{"compound": "Li3CaHf8Zr4N16", "space_group": "I4/mmm, #139", "method": "r2SCAN", "theoretical VBM–CBM gap [eV]": 0.00}
{"compound": "SnSbTe3", "space_group": "R-3, #148", "method": "HSE06", "volume per atom [Å³ per atom]": 36.5}
{"compound": "MgPdSn", "space_group": "R-3m, #166", "method": "r2SCAN", "ΔEf [eV atom⁻¹]": -0.54}
{"compound": "ReRuB4", "space_group": "P-6m2, #187", "method": "G0W0@r2SCAN", "τe at 2 eV (G₀W₀) [fs]": 10.1, "electron inelastic mean free path λ at 2 eV in the G0W0 approximation [nm]": 5.4, "electron inelastic mean free path λ at 5 eV in the G0W0 approximation [nm]": 1.8, "G0W0 hole inelastic mean free path at 2 eV [nm]": 5.1}
{"compound": "Hf3Be3C5", "space_group": "R3m, #160", "method": "r2SCAN", "theoretical VBM–CBM gap [eV]": 0.00}
{"compound": "NdCrGeO5(121) slab", "space_group": "Pbam, #55", "method": "r2SCAN", "surface energy σ [J/m^2]": 1.51}
{"compound": "BaGeO(TeO3)2", "space_group": "C2, #5", "method": "r2SCAN+rVV10", "net magnetic moment μ [Bohr magnetons per atom]": 0.00}
{"compound": "PbFCl-type zirconium oxide sulfide", "method": "r2SCAN", "ρ [g/cm3]": 5.60, "energy relative to competing phases [meV per atom]": 29, "atomization energy per atom [eV atom⁻¹]": 6.58, "experimental value": "ZrOS (cubic, P213): density 4.87 g/cm³"}
{"compound": "ScSbS3", "space_group": "P2_1/m, #11", "method": "r2SCAN+rVV10", "ΔEf [eV atom⁻¹]": -1.21}
{"compound": "indium oxide bromide", "space_group": "I4/m, #87", "method": "r2SCAN", "electronic dielectric permittivity εel (r2SCAN meta-GGA)": 4.19}
{"compound": "FeNiBe2(110) slab", "space_group": "P4/mmm, #123", "method": "r2SCAN", "WF [eV]": 4.91}
{"compound": "TlGa4Al3I16", "space_group": "P1, #1", "system": "gap: HSE06, wavelength: 190, period: 100, width: 30, height: 150", "method": "Meep, on r2SCAN with the gap of HSE06", "wire-grid PER at 190 nm [dB]": 34.6, "optical transmission through the wire-grid polarizer (WGP) at 190 nm [%]": 28}